DFT results

Ti(CH$_3$)Cl adsorbed on the N/Ti termination of TiN(100) was studied in rev-vdW-DF2 (remark: this method missed its lab check), where its formation energy relative to Ti(s), CH$_4$(g), HCl(g) and H$_2$(g) equals -1.43 eV. F_O in a-InGaZnO$_4$ (at an O site originally bonded to Ga at 1.92 Å, Zn at 2.00 Å, Ga at 2.11 Å, In at 2.25 Å, Fermi level at the conduction band minimum, against ½F2 and ½O2) was studied in HISS (remark: a learned potential made the glass; not checked against measurements; one site in one model), where its formation energy of the defect in the +1 charge state equals -0.53 eV and its formation energy of the defect in the -1 charge state equals 0.40 eV. Within DD-PBE0, chlorine interstitial in a-Ga$_2$O$_3$ (site where it relaxes to chloride at q = -1, with Cl–Ga bonds of 2.24 and 2.67 Å, Fermi level at the CBM, referenced to ½Cl$_2$) (remark: a learned potential made the glass; not checked against measurements; one site in one model) is found to have a formation energy of the defect in the -1 charge state of -1.81 eV. Ir(CO)(ads) on Ir(111) was studied in rev-vdW-DF2 (remark: this method missed its lab check), where its formation energy relative to Ir(s), CH$_4$(g), H$_2$O(g) and H$_2$(g) equals 2.29 eV.